Calculated properties

An In atom (bonded to 5 O; 3.42 Å from the defect) at an O vacancy holding two H (charge +2; as one H on metal and a hydroxyl; the missing O was bonded to 2 In and 1 Ga; nearest metals Ga at 1.8 Å, In at 2.1 Å, In at 3.0 Å, Ga at 3.7 Å and Ga at 3.7 Å) in amorphous InGaZnO₄ was studied in HSE06 on r²SCAN geometries (remark: such values missed their lab check, which had only other elements; a learned potential made the glass), where its quadrupole coupling constant C_Q of ¹¹⁵In equals 131 MHz.